Computed values

PBEsol run on ZnTe (No. 216), tensile axis ∥ [111], all other σij = 0 finished: true stress σ at a tensile strain of 1% = 0.81 GPa, true stress σ at a tensile strain of 2.5% = 1.97 GPa, true stress σ at a tensile strain of 5% = 3.85 GPa, true stress σ at a tensile strain of 7.5% = 5.55 GPa, true stress σ at a tensile strain of 10% = 6.98 GPa, true stress σ at a tensile strain of 12.5% = 8.01 GPa
PBEsol run on Ru (P63/mmc), ordered alloy with Os on 1 of 16 Ru sites, neutral Ru15Os cell of symmetry P-6m2, in tension along [0001], other stresses relaxed finished: true stress σ at a tensile strain of 10.6% = 47.0 GPa, true stress σ at a tensile strain of 11.2% = 46.3 GPa, true stress σ at a tensile strain of 12.5% = 46.7 GPa, true stress σ at a tensile strain of 15% = 44.8 GPa